Computed values

ScCd2InO5 (space group P63/mmc)
functional: SevenNet-0 (machine-learned potential)
V/N: 14.9 Å³/atom

Ag4 Cl5 Na1 (space group C2/m)
functional: PET-MAD-S 1.6 (machine-learned potential)
arithmetic mean of the Voigt and Reuss shear moduli: 8.58 GPa
modulus of elasticity (Hill average): 24.12 GPa

ordered Cd0.5Zn0.5Te (space group P3m1)
functional: PET-OMAD-S (machine-learned potential)
C44: 15.21 GPa
Poisson's ratio νH in the Hill approximation: 0.323
polycrystalline P-wave velocity: 3.378 km/s
aggregate shear-wave velocity VS: 1.728 km/s
θD from the mean sound velocity: 183.3 K

Al1 B1 N2 (space group P-6m2)
functional: PBE+D4
calculated band-gap energy: 2.00 eV

NiCu3Al (space group R3m)
functional: EAM (force field)
K0: 85 GPa

ordered Hf0.5Ti0.5SiO4 (space group Pmmm), -4.5% (010) biaxial strain, out-of-plane dimension fixed
functional: GGA-PBEsol
direction-averaged hole mass mh (harmonic mean): 1.954 m0
strain energy Es: 96.98 meV/atom
average in-plane stress (tensile positive): -38.97 GPa

EuCdZnP2 (space group P3m1), -3% biaxial strain in the (11-20) plane
functional: MACE-MPA-0 (machine-learned potential)
V/N: 21.0 Å³/atom

Al2 Ba1 Hf1 O6 (space group P4/mmm)
functional: r2SCAN+rVV10
V/N: 10.3 Å³/atom